Computed values

| crystal | space group | theory | σ_abs/V for a small spherical nanoparticle in water at λ = 400–700 nm [μm²/μm³] | σ_abs/V for a small spherical nanoparticle in water at λ = 700–1350 nm [μm²/μm³] |
|---|---|---|---|---|
| PrAuSn | P63/mmc, hexagonal | r2SCAN meta-GGA | 18 | 5.3 |
| Sr2Pd4GeSb3 | P-4m2, tetragonal | r2SCAN meta-GGA | 33 | 6.0 |
| YAu2Al5 | Immm, orthorhombic | r2SCAN meta-GGA | 9.4 | 3.8 |
| V2WMn | F-43m | r2SCAN meta-GGA | 9.5 | 3.5 |
| CuAuIn | Imma, orthorhombic | r2SCAN meta-GGA | 16 | 3.2 |
| ordered AgGa0.5Al0.5 | Pmm2, orthorhombic | r2SCAN meta-GGA | 8.6 | 2.7 |
| Remeika phase La3Rh4Sn13 | - | r2SCAN meta-GGA | 12 | 3.8 |
| Pd2Pt5P2 | P-1, triclinic | r2SCAN meta-GGA | 16 | 4.7 |